Computed values

With r²SCAN, we obtain for Ge3 Y2 Zn6 in P-62m, No. 189 a cell volume per atom of 17.8 A^3/atom.

With PET-OMat-S (machine-learned potential), we obtain for Se4 W1 Zn1 in Pnc2, No. 30 a cell volume per atom of 22.1 A^3/atom.

Calculations on MgScIrNi in F-43m with r2SCAN+rVV10 yield a cell volume per atom of 15.1 A^3/atom.

With r²SCAN, we obtain for Ga1 O3 Ti1 in R3c, No. 161 a cell volume per atom of 10.3 A^3/atom.